Simulation summary

When Li₇TaO₆ [R3, No. 146] (-1% [0001] uniaxial strain) is calculated with LDA, the cell length a is 5.461 Å, the unit-cell parameter c is 14.27 Å, the density ρ is 4.401 g/cm³, the average nearest-neighbor distance ⟨d_NN⟩ is 1.886 Å, the shortest O–neighbor distance in the first coordination shell is 1.827 Å and the distance from O to its farthest first-shell neighbor is 2.047 Å.
When AgHF₂ [R3̄m, No. 166] is calculated with PBEsol, the cell length a is 3.711 Å, the unit-cell parameter c is 14.01 Å, the density ρ is 4.379 g/cm³, the average nearest-neighbor distance ⟨d_NN⟩ is 1.471 Å, the shortest F–neighbor distance in the first coordination shell is 1.145 Å and the distance from F to its farthest first-shell neighbor is 1.145 Å.